Crystal; Space group; Case; Functional; Result
La2ZnCrO6; P-1; -; r2SCAN+U and HSE06; "electronic dielectric constant 5.17; ionic dielectric constant 31.0; refractive index n 2.27; birefringence Δn 0.116; reflectance R (hν < E_g) 0.152; electronic polarizability α_e 16.6 Å³ per formula unit"
Ga4BaSb2O12; I4/m; -; r2SCAN; effective longitudinal optical phonon frequency 56 meV
Ca2SiF8; C2/m; 600 K; r2SCAN; "wavenumber below which modes carry 50% of the heat in a polycrystal with 100 nm grains 87 1/cm; wavenumber below which modes carry 90% of the heat in a polycrystal with 100 nm grains 317 1/cm"
Sc4SeS5; C2/m; electrons as charge carriers; HSE06 + SOC; "thermoelectric power at 600 K and a carrier density of 1e+18 cm⁻³ -544 μV K⁻¹; thermoelectric power at 600 K and a carrier density of 1e+19 cm⁻³ -346 μV K⁻¹; thermoelectric power at 600 K and a carrier density of 1e+20 cm⁻³ -151 μV K⁻¹"